According to B3LYP-D4/C-PCM with no outer waters, [Ni(H₂PO₄)₃(H₂O)₃]− in water (octahedral, triplet, ligand bound by 3 phosphoryl O, protonated at phosphoryl O ×6; ligand, in any protonation state: phosphate) has a shortest bond length from Ni to the ligand's phosphoryl O of 2.049 Å, a longest bond length from Ni to the ligand's phosphoryl O of 2.104 Å, a shortest bond length from Ni to water of 2.112 Å and a longest bond length from Ni to water of 2.121 Å.